BaB4O7 (Pmn2_1, orthorhombic) / G0W0@r²SCAN, before the exciton / calculated QP gap E_g (G₀W₀, no e–h interaction) 10.13 eV
KScSe2 (R-3m, rhombohedral) / GGA-PBE / atomic volume 26.6 Å³/atom
Hg3AsS4Br (P63mc) / r²SCAN / atomic volume 26.1 Å³/atom
Ge3B2O9 (C2, monoclinic) / GGA-PBE / atomic volume 15.5 Å³/atom
NaBi2FeS5 (P2/m) / r²SCAN / magnetic moment per atom 0.00 μB/atom
Cr3RhN (Pm-3m, cubic), treated as non-magnetic / r²SCAN / E_f -0.08 eV atom⁻¹
Na3AuO2 (Ibam, orthorhombic) / HSE06+D3 / E_f -1.15 eV atom⁻¹
GaTaF6 (Fm-3m, cubic) / PBE0 / E_f -3.01 eV atom⁻¹
Na2GdCl5 (Pnma, orthorhombic), U: 5, valence: 3 / r²SCAN+U, with Gd³⁺ and U = 5 eV / E_g (r2SCAN+U, 4f electrons included) 4.83 eV
LiTlCd2O4 (Cm, monoclinic) / a search for the first decomposition (r²SCAN), in part estimated by learned potentials / first-step weight loss due to O2 release 1.9 %
CaMg2 (P63/mmc) / r²SCAN / E_f -0.13 eV atom⁻¹; vs experiment: formation enthalpy -39.3 kJ/mol
Au4I3Cl (Imm2, orthorhombic) / HSE / calculated smallest direct gap 2.73 eV
TiVO4 (Pca2_1, orthorhombic) / r²SCAN+U (remark: the magnetic order is undecided) / magnetic moment per atom 0.17 μB/atom
Sr2CuO3 (Pmmm, orthorhombic) / r²SCAN / E_f -2.29 eV atom⁻¹
Mg(OH)2 (Pmn2_1, orthorhombic) / HSE / calculated E_gap 5.87 eV
β-Ca3N2 / r²SCANh / magnetic moment per atom 0.00 μB/atom
RbSc(SO4)2 (R-3, rhombohedral) / r²SCAN / E_f -2.21 eV atom⁻¹
scheelite-type HfSiO4 (I41/a) / r²SCAN / total (electronic + ionic) dielectric constant 13.9; vs experiment: HfSiO4 (amorphous): static permittivity 15
CoSbSe2S (Pnma, orthorhombic) / HSE / calculated smallest direct gap 1.31 eV
LaIrPtGeSi (P4/nmm, tetragonal) / r²SCAN / ρ 11.33 g/cc / decomposition energy (negative if stable) -27 meV atom⁻¹ / cohesive energy 6.17 eV atom⁻¹ / electronic DOS g(E_F) 0.34 per eV per atom
MgTi2SnO6 (R-3) / r²SCAN / E_f -2.88 eV atom⁻¹
BaIrIn4 (Pmma, orthorhombic) / r²SCAN / ρ 8.52 g/cc / decomposition energy (negative if stable) 1 meV atom⁻¹ / cohesive energy 3.61 eV atom⁻¹ / electronic DOS g(E_F) 0.29 per eV per atom
MnMoO4F2 (P1, triclinic) / r²SCAN+U / maximum on-site magnetic moment 2.46 Bohr magnetons / saturation magnetization 0.00 T / FM stabilisation energy against the most favourable competing order -7 meV per magnetic atom
HoZrS2 (P6_3/mmc, hexagonal) / GGA-PBE / B_0 114 GPa